DFT results

| Crystal | Symmetry | System | Functional | Remark | Result |
|---|---|---|---|---|---|
| 2H-molybdenum disulfide | - | substitutional Pt impurity at the Mo site | DD-RSH-CAM | spin-orbit coupling matters here, and is left out; less sure for a partly filled d or f shell | (0/-) defect level above the top of the valence band 0.63 eV; (0/-) defect level below the bottom of the conduction band 0.83 eV |
| zinc-blende gallium antimonide | F-43m | P interstitial defect | DD-RSH-CAM | an unsure finite-size correction; not converged with the cell's size; a lower state may be missing; spin-orbit coupling matters here, and is left out; a charge may not be stable; this method missed its lab check | (+/0) defect level above the top of the valence band 0.38 eV; (+/0) defect level below the bottom of the conduction band 0.63 eV; (0/-) defect level above the top of the valence band 0.45 eV; (0/-) defect level below the bottom of the conduction band 0.56 eV |
| GaAl7N8 | Cm | Be on Al's site, an ordered alloy, on the 4b site with 4 N neighbours at a mean 1.89 Å | r2SCAN with HSE06 band edges + a polaron self-interaction correction | the host's gap may be too narrow; this method missed its lab check | (0/-) defect level above the top of the valence band 1.21 eV; (0/-) defect level below the bottom of the conduction band 4.02 eV |
| C on Se's site in free-standing monolayer InSe | - | - | r2SCAN+rVV10 | a lower state was found; such values missed their lab check | (2+/+) defect level above the top of the valence band -0.32 eV; (2+/+) defect level below the bottom of the conduction band 2.39 eV; ε(+2/+1) vs. vacuum -6.59 eV |
| tetragonal rutile tin dioxide | - | P interstitial defect | hybrid DFT (HSE06) | a lower state may be missing; an unsure finite-size correction; the host's gap may be too narrow; this method missed its lab check | (5+/3+) defect level above the top of the valence band 2.28 eV; (5+/3+) defect level below the bottom of the conduction band 0.58 eV |
| polar orthorhombic zirconia | - | substitutional C impurity at the O site, on the 4a site with 3 Zr + 1 O neighbours at a mean 2.23 Å | hybrid DFT (HSE06) | the host's gap may be too narrow | (0/2-) defect level above the top of the valence band 3.22 eV; (0/2-) defect level below the bottom of the conduction band 2.31 eV |
| corundum (alumina) | - | substitutional Cr impurity at the Al site, in its lowest form at each charge | DD-r2SCAN | not checked against measurements | (0/-) defect level above the top of the valence band 7.05 eV; d(E$_T$ − E$_V$)/dp, 0/-1 level 28 meV/GPa; pressure derivative of the (0/-1) level depth below the conduction-band minimum 22 meV/GPa |
| ZnTe | F-43m | B on Zn's site | r2SCAN+rVV10 with HSE06 band edges | spin-orbit coupling matters here, and is left out; this method missed its lab check | (+/-) defect level above the top of the valence band 1.70 eV; (+/-) defect level below the bottom of the conduction band 0.62 eV |
| Cu2O | Pn-3m | Mg on Cu's site | hybrid DFT (HSE06) | spin-orbit coupling matters here, and is left out; this method missed its lab check | (+/0) defect level above the top of the valence band 1.59 eV; (+/0) defect level below the bottom of the conduction band 0.44 eV |
| Zr_N in freestanding 1L ZrNCl (β phase) | - | - | dielectric-dependent range-separated hybrid r2SCAN | a shallow level, mostly set by the cell's size; depends on the cell's size; the same atoms are lower as another defect; such values missed their lab check | (+/0) defect level above the top of the valence band 3.07 eV; (+/0) defect level below the bottom of the conduction band 0.81 eV; ε(+1/0) vs. vacuum -4.90 eV |
| HZO (HfZrO$_4$) | Pc | substitutional Cr impurity at the Hf site, an ordered alloy, in its lowest form at each charge | DD-r2SCAN | not checked against measurements | (0/-) defect level above the top of the valence band 1.82 eV; d(E$_T$ − E$_V$)/dp, 0/-1 level 12 meV/GPa; pressure derivative of the (0/-1) level depth below the conduction-band minimum 2 meV/GPa |
| cubic yttrium oxide | - | Pd interstitial defect | DD-RSH-CAM | a lower state may be missing; less sure for a partly filled d or f shell; the carriers may be the host's own; a charge may not be stable; the host's gap may be too wide; this method missed its lab check | (2-/3-) defect level above the top of the valence band 6.66 eV; (2-/3-) defect level below the bottom of the conduction band 0.42 eV |
| diamond (carbon) | - | substitutional Mo dopant, net spin 2 μB at charge 0 and 1 μB at charge -1 | HISS | this method missed its lab check | (0/-) defect level above the top of the valence band 4.55 eV; (0/-) defect level below the bottom of the conduction band 1.47 eV |
| substitutional Y on the Mo site in freestanding 2H-MoSe$_2$ monolayer | - | - | rev-vdW-DF2 | such values missed their lab check | (-/2-) defect level above the top of the valence band 1.42 eV; (-/2-) defect level below the bottom of the conduction band 0.07 eV; ε(-1/-2) vs. vacuum -4.11 eV |
| wurtzite GaN | P63mc | As on N's site | r2SCAN with HSE06 band edges | not converged with the cell's size; a charge may not be stable; the host's gap may be too narrow | (2+/+) defect level above the top of the valence band 0.09 eV; (2+/+) defect level below the bottom of the conduction band 3.13 eV |
| diamond cubic silicon | Fd-3m | substitutional Ga dopant next to a C interstitial defect, net spin 0 μB at charge +1 and 1 μB at charge 0, in a metastable form at charge 0 | HISS | it has rearranged away from the named sites; this method missed its lab check | (+/0) defect level above the top of the valence band 1.14 eV; (+/0) defect level below the bottom of the conduction band 0.28 eV |
| rutile magnesium fluoride | P4$_2$/mnm | B interstitial defect | DD-RSH-CAM | a lower state may be missing; the host's gap may be too wide; this method missed its lab check | (-/2-) defect level above the top of the valence band 13.13 eV; (-/2-) defect level below the bottom of the conduction band 1.07 eV; (2-/3-) defect level above the top of the valence band 13.64 eV; (2-/3-) defect level below the bottom of the conduction band 0.57 eV |
| OH_S in free-standing monolayer 1T-ZrS$_2$ | - | - | rev-vdW-DF2 | a shallow level, mostly set by the cell's size; depends on the cell's size; such values missed their lab check | (+/0) defect level above the top of the valence band 0.95 eV; (+/0) defect level below the bottom of the conduction band 0.18 eV; ε(+1/0) vs. vacuum -5.64 eV |
| cubic indium oxide | - | substitutional B impurity at the O site | r2SCAN with HSE06 band edges + a hydrogenic model with r2SCAN's band mass | the host's gap may be too narrow; the carriers probably lie mostly on the host's atoms | (3+/2+) defect level above the top of the valence band 2.38 eV; (3+/2+) defect level below the bottom of the conduction band 0.23 eV |
| free-standing 1T-ZrSe$_2$ monolayer with Zr at the Se site | - | - | r2SCAN+rVV10 with spin–orbit coupling | depends on the cell's size; the same atoms are lower as another defect; such values missed their lab check | (0/-) defect level above the top of the valence band 0.95 eV; (0/-) defect level below the bottom of the conduction band -0.26 eV; ε(0/-1) vs. vacuum -4.89 eV |
| cubic boron arsenide | F-43m | substitutional N impurity at the As site | r2SCAN with HSE06 band edges | - | (0/-) defect level above the top of the valence band 1.64 eV; (0/-) defect level below the bottom of the conduction band 0.19 eV |
| interstitially incorporated Mo in amorphous GeO$_2$ | - | mean over cells' lowest sites | HSE06 on r2SCAN geometries | not checked against measurements; a learned potential made the glass | (3+/2+) defect level above the top of the valence band 2.10 eV; (2+/+) defect level above the top of the valence band 2.61 eV; (+/0) defect level above the top of the valence band 3.81 eV |
| 3C-SiC | F-43m | vacancy of Si, in its lowest form at each charge | DD-r2SCAN | the same atoms are lower as another defect; the spin is unsure; not checked against measurements | (+/0) defect level above the top of the valence band 0.10 eV; d(E$_T$ − E$_V$)/dp, +1/0 level 1 meV/GPa; pressure derivative of the (+1/0) level depth below the conduction-band minimum -3 meV/GPa |
| hafnium oxide (HfO$_2$) | Pca2$_1$ | Hf vacancy defect, net spin 0 μB at charge -2 and 1 μB at charge -3, in a metastable form at charge -3 | DFT (r2SCAN) | one charge is never the lowest (negative U); this method missed its lab check | (2-/3-) defect level above the top of the valence band 1.18 eV; (2-/3-) defect level below the bottom of the conduction band 3.76 eV |